DFT results

amorphous HfO2 with 6.7 OH per nm², reaction C2H5S2* → C2H4S + S* + H* at a full inhibitor layer of 1,2-ethanedithiol (bound by ethanedithiol + OH* → C2H5S2* + H2O; 3.3 per nm²), 1.19 nm² cell by transition-state theory on rev-vdW-DF2//r2SCAN+rVV10 (remark: r2SCAN+rVV10 missed its lab check on layers' densities and losses; one patch of a glass that a learned potential made; the loss may only thin the layer; with estimated vibrations) → log10(net TOF / s⁻¹) at 150 °C, without competing reactions -11.4, log10(net TOF / s⁻¹) at 250 °C, without competing reactions -6.6, log10(net TOF / s⁻¹) at 350 °C, without competing reactions -3.3, log10(net TOF / s⁻¹) at 450 °C, without competing reactions -1.0